{"formula": "(011) Ca2AgAu2 surface", "sg": "Immm", "xc": "r2SCAN", "adsorption energy of whole H2 in r2SCAN [eV]": -0.07}
{"formula": "(121) Nd3Mg4Ga4 surface", "sg": "Immm", "xc": "r2SCAN", "adsorption energy of whole H2 in r2SCAN [eV]": -0.25}
{"formula": "(001) AlTaO4 surface", "sg": "C2/m", "xc": "r2SCAN", "adsorption energy of whole H2 in r2SCAN [eV]": -0.06}
{"formula": "(010) Ag2HgGeSe3S surface", "sg": "Cm", "xc": "r2SCAN", "adsorption energy of whole H2 in r2SCAN [eV]": -0.05}
{"formula": "(01-12) YScO2 surface", "sg": "R-3m", "xc": "r2SCAN", "adsorption energy of whole H2 in r2SCAN [eV]": -0.10}
{"formula": "(100) orthorhombic In2Mo3O12 surface", "xc": "r2SCAN", "adsorption energy of whole H2 in r2SCAN [eV]": -0.17}
{"formula": "(100) Zr4BN3 surface", "sg": "Pm-3m", "xc": "r2SCAN", "adsorption energy of whole H2 in r2SCAN [eV]": -0.19}
{"formula": "(101) MgTi4N5 surface", "sg": "C2/m", "xc": "r2SCAN", "adsorption energy of whole H2 in r2SCAN [eV]": -0.09}
{"formula": "(110) zinc-blende AlP surface", "sg": "F-43m", "xc": "r2SCAN", "adsorption energy of whole H2 in r2SCAN [eV]": -0.08}
{"formula": "(102) chalcopyrite LiInTe2 surface", "xc": "r2SCAN", "adsorption energy of whole H2 in r2SCAN [eV]": -0.09}
{"formula": "(100) Zr4Cu2In5 surface", "sg": "P2/m", "xc": "r2SCAN", "adsorption energy of whole H2 in r2SCAN [eV]": -0.32}
{"formula": "(010) Li2ZnGeO4 surface", "sg": "Pc", "xc": "r2SCAN", "adsorption energy of whole H2 in r2SCAN [eV]": -0.15}
{"formula": "(101) Sc3NiGe2 surface", "sg": "Pnma", "xc": "r2SCAN", "adsorption energy of whole H2 in r2SCAN [eV]": -0.21}
{"formula": "(010) HfSnO4 surface", "sg": "P2/c", "xc": "r2SCAN", "adsorption energy of whole H2 in r2SCAN [eV]": -0.10}
{"formula": "(110) Ti3O3N2 surface", "sg": "Cmcm", "xc": "r2SCAN", "adsorption energy of whole H2 in r2SCAN [eV]": -0.11}
{"formula": "(001) Sc5Sb4Te surface", "sg": "I4/m", "xc": "r2SCAN", "adsorption energy of whole H2 in r2SCAN [eV]": -0.20}
{"formula": "(001) Ca3Ag3In8 surface", "sg": "Immm", "xc": "r2SCAN", "adsorption energy of whole H2 in r2SCAN [eV]": -0.09}
{"formula": "(001) Sr2LaTa3O11 surface", "sg": "Immm", "xc": "r2SCAN", "adsorption energy of whole H2 in r2SCAN [eV]": -0.08}
{"formula": "HfTi2N3", "sg": "Immm", "case": "(010) surface", "xc": "r2SCAN", "adsorption energy of whole H2 in r2SCAN [eV]": -0.11}
{"formula": "(001) SrCaSi surface", "sg": "Pnma", "xc": "r2SCAN", "adsorption energy of whole H2 in r2SCAN [eV]": -0.08}
{"formula": "(110) Y12Al3O5 surface", "sg": "Ia-3d", "xc": "r2SCAN", "adsorption energy of whole H2 in r2SCAN [eV]": -0.20}
{"formula": "(01-18) Dy4Se3 surface", "sg": "R-3m", "xc": "r2SCAN", "adsorption energy of whole H2 in r2SCAN [eV]": -0.17}
{"formula": "MnCo2Ga4", "sg": "P4/mmm", "case": "(112) surface", "xc": "r2SCAN", "adsorption energy of whole H2 in r2SCAN [eV]": -0.69}
{"formula": "Ba3Si2As4", "sg": "C2/c", "case": "(001) surface", "xc": "r2SCAN", "adsorption energy of whole H2 in r2SCAN [eV]": -0.07}